Computed values

Compound	Symmetry	Case	expt.	Functional	Remark	Result
CaHgCl4	-	sheet	-	PBE+D3(BJ)	-	electron affinity 5.30 eV
ZrSi3O8	P3	on the lattice of TiSi3O8	-	GLLB-SC	-	calculated electronic band gap 9.06 eV
GaBP2	P3m1	-2% [0001] uniaxial strain	-	revPBE	-	atomic volume 16.3 Å^3/atom
GeCoSi	F-43m	-	-	SevenNet-0 (machine-learned potential)	-	bulk modulus 138 GPa
WSe3	P-1	-	-	PET-OMAD-S (machine-learned potential)	-	lowest Γ-point phonon frequency excluding acoustic modes (imaginary reported as negative) 30.26 cm⁻¹
Ga2NSb	P-4m2	-	-	optB88-vdW	-	average electron speed at the Fermi level 5.916 10⁵ m/s
YSc4GaN6	Cm	-0.5% biaxial strain in the (100) plane	-	DFT-PBEsol	-	calculated smallest direct gap 0.301 eV
B6P	R-3m	-	-	DFT-r2SCAN	doubtful	harmonic mean of the directional hole effective masses 0.585 mₑ
Na3V6N11	P4bm	at 5 GPa	-	DFT-PBEsol	-	atomic volume 12.5 Å^3/atom
Sr2NI	R-3m	-	-	HSE06@PBE	-	calculated electronic band gap 2.98 eV
wurtzite SiC	-	-	-	DFT-PBEsol	-	energy relative to the P3m1 phase 2.16 meV/atom
KLaHf2O6	C2/m	-	-	DFT-PBE	-	calculated electronic band gap 3.81 eV
RuBiCl	P3m1	-	-	rev-vdW-DF2	-	mass density 8.229 g/cm3; mean NN distance 2.611 Å; a 3.453 Å; c 6.753 Å; ⟨d⟩ from the Ru site to its 3 NNs 2.516 Å
TiMn3O6	R3	-	-	PET-OMat-S (machine-learned potential)	-	stiffness matrix element C44 52.82 GPa; Poisson's ratio (Hill) 0.317; polycrystalline longitudinal sound velocity 7.081 km/s; isotropic aggregate VS 3.663 km/s; elastic-constant Debye temperature TD 548.6 K
ordered In0.2Ga0.8P	I-4	-	-	DFT-PBEsol	-	isotropic aggregate VS 3.328 km/s; elastic-constant Debye temperature TD 398.5 K
LiAgCl2	R-3m	-	-	PBE+D3(BJ)	-	CBM effective mass 0.39 mₑ
MgCd4Te5	Imm2	+2.4% biaxial strain in the (010) plane	-	MACE-MPA-0 (machine-learned potential)	-	atomic volume 37.4 Å^3/atom
InGaSe2	I222	-	-	PET-OMAD-S (machine-learned potential)	-	atomic volume 24.4 Å^3/atom
cubic perovskite LaAlO3	-	-	-	WC	doubtful	harmonic mean of the directional hole effective masses 0.900 mₑ
Ti4VC5	R-3m	-	-	PET-OMAD-S (machine-learned potential)	-	modulus of rigidity (Hill average) 159.4 GPa; Young's modulus (Voigt–Reuss–Hill average) 398.1 GPa; stiffness matrix element C11 470.5 GPa; stiffness matrix element C12 150.4 GPa; stiffness matrix element C13 172.9 GPa; stiffness matrix element C33 444.2 GPa
Ta2Br	C2/m	-	-	PET-MAD-S 1.6 (machine-learned potential)	without LO-TO splitting	highest optical phonon frequency at Γ 197 cm⁻¹
AlPO4	I-4	-	AlPO4 (hexagonal, P3121): formation enthalpy = -1733 kJ/mol (298 K)	DFT-r2SCAN	-	formation energy -2.85 eV/atom
KF	Fm-3m	under an applied pressure of 5 GPa	-	rSCAN	-	CBM effective mass 0.53 mₑ
NaBa4CrO6	Cmcm	-	-	PBE+U	-	formation energy -2.55 eV/atom